Computed values

compound & space group & theory & crystallographic density D$_x$ [g/cm³] & energy above the lowest-energy combination of other phases [meV/atom] \\
\hline
P$_2$S$_3$Se$_3$Sn & R3, #146 & rev-vdW-DF2 & 3.88 & 21 \\